{"formula": "SrCuF₄", "sg": "I4/mcm", "xc": "TASK", "maximum atom-resolved spin moment [μ_B]": 0.759}